## Ir(100)/ε-GaSe(0001) stack
r²SCAN+rVV10 results
shortest film–substrate distance: 2.49 angstrom
interface dipole Δ: 1.29 eV

## P63/mmc Er(10-11) on C2/c Y2GeO5(10-1)
r²SCAN+rVV10 results
shortest film–substrate distance: 2.17 angstrom
interface dipole Δ: 0.16 eV

## PdCoO2(0001)/CaSb2O6(11-20) stack
r²SCAN+rVV10 results
shortest film–substrate distance: 1.95 angstrom
interface dipole Δ: -2.03 eV

## P6/mmm MgB2(10-11) on Ia-3 Y2O3(110)
r²SCAN+rVV10 results
shortest film–substrate distance: 1.47 angstrom
interface dipole Δ: 2.05 eV

## TiSi(001)/cubic GaN(111)A stack
r²SCAN+rVV10 results
shortest film–substrate distance: 1.76 angstrom
interface dipole Δ: -1.48 eV

## Nb2B3(010)/SrZnO2(101) stack
r²SCAN+rVV10 results
shortest film–substrate distance: 2.04 angstrom
interface dipole Δ: 2.31 eV

## MoC(10-10)/hexagonal CuAlO2(10-10) stack
r²SCAN+rVV10 results
shortest film–substrate distance: 2.21 angstrom
interface dipole Δ: 0.62 eV

## P21/c Pt5Se4(001) on C2/m Y2Si2O7(010)
r²SCAN+rVV10 results
shortest film–substrate distance: 2.26 angstrom
interface dipole Δ: 1.55 eV

## KPrS2(10-14)/B6As(10-11) stack
r²SCAN+rVV10 results
shortest film–substrate distance: 1.91 angstrom
interface dipole Δ: -2.35 eV

## Fe3Al2Si4(001)/trigonal La2O3(0001) stack
r²SCAN+rVV10 results
shortest film–substrate distance: 1.65 angstrom
interface dipole Δ: 1.55 eV

## Ti3O(0001)/zinc-blende BN(111)B stack
r²SCAN+rVV10 results
shortest film–substrate distance: 2.05 angstrom
interface dipole Δ: -0.85 eV

## Sn(100)/GeS(100) stack
r²SCAN+rVV10 results
shortest film–substrate distance: 3.19 angstrom
interface dipole Δ: -0.11 eV